{"compound": "ordered Na0.25Li0.75BC", "space_group": "P-6m2", "method": "HSEsol", "D(E) averaged from about 0.4 eV below to about 0.4 eV above EF [states/eV per atom]": 0.021, "arithmetic mean of the Voigt and Reuss shear moduli [GPa]": 117.3, "Young's modulus E in the Hill approximation [GPa]": 282.0, "elastic tensor component C11 [GPa]": 630.5, "elastic tensor component C12 [GPa]": 95.63, "elastic tensor component C13 [GPa]": -5.22}
{"compound": "ordered In0.6Al0.4P", "space_group": "C2/m", "method": "DFT-r2SCAN", "D(E) averaged from about 0.4 eV below to about 0.4 eV above EF [states/eV per atom]": 0.392}
{"compound": "Ti2Cu3Si", "space_group": "P63/mmc", "system": "(10-10) surface, 8.4 Å film", "method": "DFT-PBEsol", "work function [eV]": 4.11}
{"compound": "Ti2TaSn", "space_group": "P42/mmc", "method": "DFT-r2SCAN", "D(E) averaged from about 0.4 eV below to about 0.4 eV above EF [states/eV per atom]": 1.324}
{"compound": "RbHS(11-20) slab", "space_group": "R3m", "system": "7.7 Å slab", "method": "HSE12s", "remark": "doubtful: it includes the strain energy of another functional's geometry", "surface energy σ [J m⁻²]": 0.19}
{"compound": "CoIn4", "space_group": "Pm-3m", "method": "mBEEF", "V/N [Å^3/atom]": 24.1}
{"compound": "RuCoCu2Al6", "space_group": "P3m1", "system": "neutral Cu vacancy (next to 8 Al and 3 Ru), 40-atom cell", "method": "DFT-PBEsol", "D(E) averaged from about 0.4 eV below to about 0.4 eV above EF [states/eV per atom]": 0.429}
{"compound": "Mn2Ga5", "space_group": "P4/mbm", "method": "PBEsol+DMFT", "calculated bandgap [eV]": 0.00}
{"compound": "HfPd2Ag(110) slab", "space_group": "P4/mmm", "system": "9.6 Å slab", "method": "DFT-r2SCAN", "average nearest-neighbor distance ⟨dNN⟩ [Å]": 2.705, "slab thickness between the outermost nuclei [Å]": 7.575, "closest atom–atom distance [Å]": 2.658}
{"compound": "Sn2PtSe6", "space_group": "R-3", "system": "ultrathin sheet, number of layers: 1", "method": "DFT-HSE06", "calculated Eg (direct) [eV]": 2.260}
{"compound": "CsY2Br7", "space_group": "Cmmm", "method": "DFT (LDA)", "calculated bandgap [eV]": 2.74}
{"compound": "CsKCdPb", "space_group": "Ama2", "method": "DFT (LDA)", "remark": "doubtful: it includes the strain energy of another functional's geometry", "formation energy per atom [eV atom⁻¹]": -0.17}